| formula | space group | system | functional | remark | result | expt. |
|---|---|---|---|---|---|---|
| alpha-PtO2 | P6_3mc | -3% axial strain in the [1-100] direction | PBE+D3(BJ) | - | unit cell dimension a 3.081 Å; cell parameter along the c axis 8.547 Å; ρ 10.54 g/cm3; ⟨dNN⟩ 2.028 Å; shortest Pt–neighbor distance in the first coordination shell 2.028 Å; distance from Pt to its farthest first-shell neighbor 2.044 Å | unstrained PtO2 (CdI2-type II, doubled c, P63mc): a = 3.1, c = 8.32 Å (X-ray powder diffraction); unstrained PtO2 (phase not stated): density 10200 kg/m³ (298 K) |
| willemite-II Si3N4 | - | under biaxial strain of +3% in the (001) plane, other dimensions fixed | r²SCAN+rVV10 | - | energy difference ΔE with respect to the unstrained lattice 31.53 meV per atom; average in-plane stress (tensile positive) 16.77 GPa | - |
| cadmium zinc selenide (Cd2ZnSe3) | Imm2 | - | GGA-PBEsol | - | mean atomic volume 26.1 Å³ per atom | - |
| GeSSe | - | sheet | HSE | - | calculated Eg (direct) 1.438 eV | - |
| ordered In0.5Ga0.5S | P-6m2 | under biaxial strain of +3% in the (0001) plane | optB88-vdW | without LO-TO splitting | highest phonon wavenumber at q = 0 (without LO–TO splitting) 308 cm⁻¹ | - |
| WMoAgAl5 | P4/mmm | +2.4% biaxial strain in the (100) plane | GGA-PBEsol | - | electronic density of states near the Fermi level (within about 0.2 eV) 0.221 states/eV per atom | - |
| ordered In0.5Ga0.5Sb0.5As0.5 | Pmm2 | - | GGA-PBEsol | - | Debye temperature ΘD from the average sound velocity 242.8 K | - |
| Sc2Co2N3Cl3 | P-6m2 | - | GGA-PBE | not the ground state | mean atomic volume 15.3 Å³ per atom | - |